Computed values

Within LAK + Landauer transport, the asymmetric 43.2° grain boundary (5 -8 4)/(-10 -2 1) (Σ35) in L12 Al3Sc (remark: the same calculation in r2SCAN missed its lab check on pure metals' clean boundaries; a form of nearly equal energy has another resistance) is found to have a specific resistance (resistance × area) of 1.87 fΩ m², a mean electron reflection probability for incidence from the (5 -8 4) grain of 50.7 %, a mean electron reflection probability for incidence from the (-10 -2 1) grain of 52.5 % and an areal Landauer conductance of 0.2764 ×10¹⁵ S/m². CN(ads) → C(ads) + N(ads) on IrAl(110) with Al/Ir termination was studied in r2SCAN+rVV10//rev-vdW-DF2 (remark: the same calculation in rev-vdW-DF2 missed its lab check), where its intrinsic activation energy of the surface step, from the adsorbed reactant equals 2.61 eV.